According to PW91, HgCdSTe (space group P3m1) (-2% (0001) biaxial strain) has a minimum optical phonon frequency ω_min at the Γ point (imaginary modes negative) of 19.93 cm^-1.

According to DFT-PBE, Be4CdSe5 (space group I-4m2) has a minimum optical phonon frequency ω_min at the Γ point (imaginary modes negative) of 49.02 cm^-1.